Simulation summary

When the reaction [C2H3O2]* + HfCp2Cl2 → Cl* + [C2H3O2]Hf(C5H5)2Cl* (HfCp2Cl2 = dichlorobis(cyclopentadienyl)hafnium) at a full inhibitor layer of acetic acid (bound by AcOH + OH* → C2H3O2* + H2O; 6.7 per nm²) on amorphous HfO₂ with 6.7 OH per 100 Å² of surface (1.19 nm² slab cell, gas phase at 10 Pa) is calculated with transition-state theory on ωB97M-V//r²SCAN+rVV10 (remark: not checked against measurements; a higher saddle may lie on the way; an unconfirmed saddle; in the adsorbed product the ligand only bridges to the surface; one patch of a glass that a learned potential made; with estimated vibrations), the decadic logarithm of the reverse reaction rate constant, k in s⁻¹, at 250 °C is 10.4.

When the reaction O-H* + Hf(NEtMe)4 → O-Hf(NEtMe)3* + HNEtMe (Hf(NEtMe)4 = tetrakis(ethylmethylamido)hafnium) at a full inhibitor layer of trimethoxy(propyl)silane (bound by Si(nPr)(OMe)3 + H* → SiC5H13O2* + CH4O; 2.8 per nm²), less one molecule per cell, on amorphous SiO₂ with 4.1 OH per 100 Å² of surface (1.45 nm² slab cell, gas phase at 10 Pa) is calculated with transition-state theory on r²SCAN+rVV10 (remark: not checked against measurements; from a constrained structure, not a true saddle; one patch of a glass that a learned potential made; the slab has a lower form; with estimated vibrations), the decadic logarithm of the reverse reaction rate constant, k in s⁻¹, at 250 °C is 5.6 and the lg of the reactive collision probability at the surface at 250 °C is -3.6.

We ran transition-state theory on optB88-vdW//r²SCAN+rVV10 on the reaction SiH3(NiPr2) → SiH2(NiPr2)* + H* (SiH3(NiPr2) = (diisopropylamino)silane) at a full inhibitor layer of (dimethylamino)trimethylsilane (bound by SiMe3(NMe2) → SiC5H14N* + ½ H2; 1.9 per nm²) on clean (0001) facet of Ru (1.57 nm² slab cell, gas phase at 10 Pa) (remark: not checked against measurements; other bonds change too; the inhibitors move aside, over an unknown barrier; with estimated vibrations) and found that its decadic logarithm of the reverse reaction rate constant, k in s⁻¹, at 250 °C is 11.2 and its lg of the reactive collision probability at the surface at 250 °C is 0.0.

We ran transition-state theory on HSE06-D3(BJ)//r²SCAN+rVV10 on the reaction PH3 → PH2* + H* (with the H going to the surface's O) on amorphous Al₂O₃ with 7.2 OH per 100 Å² of surface (1.11 nm² slab cell, gas phase at 10 Pa) (remark: r2SCAN+rVV10 missed its lab check on sticking probabilities; one patch of a glass that a learned potential made; other bonds change too; the slab has a lower form) and found that its decadic logarithm of the reverse reaction rate constant, k in s⁻¹, at 250 °C is 6.6.

When the reaction [C4H9S]* + MoCl5 → Cl* + [C4H9S]MoCl4 at a full inhibitor layer of butanethiol (bound by BuSH → C4H9S* + H*; 5.1 per nm²) on bare C54-phase TiSi₂(001) (1.57 nm² slab cell, gas phase at 10 Pa) is calculated with transition-state theory on optB88-vdW//r²SCAN+rVV10 (remark: not checked against measurements; each molecule is taken to wait as the bound ion; from a constrained structure, not a true saddle; other bonds change too; the slab has a lower form; with estimated vibrations), the decadic logarithm of the reverse reaction rate constant, k in s⁻¹, at 400 °C is 0.0 and the lg of the reactive collision probability at the surface at 400 °C is -7.4.

When the reaction Hf(NEtMe)4 → Hf(NEtMe)3* + NEtMe* (Hf(NEtMe)4 = tetrakis(ethylmethylamido)hafnium) at a full inhibitor layer of acetylacetone (enol) (bound by Hacac → C5H7O2* + ½ H2; 2.7 per nm²) on bare Cu(111) (1.48 nm² cell, gas at 10 Pa) is calculated with transition-state theory on r²SCAN+rVV10 (remark: not checked against measurements; a product has no bond to the surface, and might desorb; from a constrained structure, not a true saddle; includes a rearrangement of the surface; the inhibitors move aside, over an unknown barrier; the top may be a constrained point on the way into the layer; with estimated vibrations), the decadic logarithm of the reverse reaction rate constant, k in s⁻¹, at 250 °C is -2.2.

We ran transition-state theory on rev-vdW-DF2//r²SCAN+rVV10 on the reaction Si2Cl6 → Si(SiCl3)Cl2* + Cl* at a full inhibitor layer of (dimethylamino)trimethylsilane (bound by SiMe3(NMe2) → SiC5H14N* + ½ H2; 2.0 per nm²) on clean (110) facet of W (1.48 nm² slab cell, gas phase at 10 Pa) (remark: not checked against measurements; from a constrained structure, not a true saddle; other bonds change too; the inhibitors move aside, over an unknown barrier; the top may be a constrained point on the way into the layer; with estimated vibrations) and found that its decadic logarithm of the reverse reaction rate constant, k in s⁻¹, at 400 °C is -16.1.

We ran transition-state theory on optB88-vdW//r²SCAN+rVV10 on the reaction InMe3 → InMe2* + Me* (InMe3 = trimethylindium) at a full inhibitor layer of butanethiol (bound by BuSH → C4H9S* + ½ H2; 5.9 per nm²), less one molecule per cell, on clean (110) facet of Mo (1.54 nm² slab cell, gas phase at 10 Pa) (remark: not checked against measurements; from a constrained structure, not a true saddle; other bonds change too; the inhibitors move aside, over an unknown barrier; the top may be a constrained point on the way into the layer; with estimated vibrations) and found that its decadic logarithm of the reverse reaction rate constant, k in s⁻¹, at 250 °C is -1.6.

We ran transition-state theory on rev-vdW-DF2//r²SCAN+rVV10 on the reaction MoCl5 → MoCl4* + Cl* at a full inhibitor layer of acetylacetone (enol) (bound by Hacac + OH* → C5H7O2* + H2O; 3.1 per nm²) on amorphous Ta₂O₅ with 4.7 OH per 100 Å² of surface (1.27 nm² slab cell, gas phase at 10 Pa) (remark: not checked against measurements; a product has no bond to the surface, and might desorb; a surface atom is drawn up, over an unknown barrier; from a constrained structure, not a true saddle; one patch of a glass that a learned potential made; other bonds change too; the slab has a lower form; with estimated vibrations) and found that its decadic logarithm of the reverse reaction rate constant, k in s⁻¹, at 400 °C is -1.3.

When the reaction Hf(NMe2)4 → C8H23HfN4* + H* (by C-H scission; Hf(NMe2)4 = tetrakis(dimethylamido)hafnium) at a full inhibitor layer of acetic acid (bound by AcOH → C2H3O2* + ½ H2; 6.8 per nm²), less one molecule per cell, on bare Co(0001) (1.47 nm² cell, gas at 10 Pa) is calculated with transition-state theory on rev-vdW-DF2//r²SCAN+rVV10 (remark: not checked against measurements; a product has no bond to the surface, and might desorb; an unconfirmed saddle; with estimated vibrations), the decadic logarithm of the reverse reaction rate constant, k in s⁻¹, at 250 °C is 7.1.

When the reaction HfCl4 → HfCl2* + Cl* + Cl* (in which further bonds part too) on clean (110) facet of Ta (1.23 nm² slab cell, gas phase at 10 Pa) is calculated with transition-state theory on r²SCAN+rVV10 (remark: this method missed its lab check on sticking probabilities; a higher saddle may lie on the way; other bonds change too), the decadic logarithm of the reverse reaction rate constant, k in s⁻¹, at 250 °C is 8.7.

When the reaction N-H* + MoO2Cl2 → N-MoO2Cl* + HCl on TiN(111), with a full layer of NH in the places of the next N (0.93 nm² cell, gas at 10 Pa) is calculated with transition-state theory on optB88-vdW//r²SCAN+rVV10 (remark: r2SCAN+rVV10 missed its lab check on sticking probabilities), the decadic logarithm of the reverse reaction rate constant, k in s⁻¹, at 250 °C is -1.1 and the lg of the reactive collision probability at the surface at 250 °C is -6.3.